DFT results

Crystal & Space group & Theory & Mean atomic volume [Å³ per atom] \\
\hline
In5AlP4As2 & P3m1 & rVV10 & 26.7 \\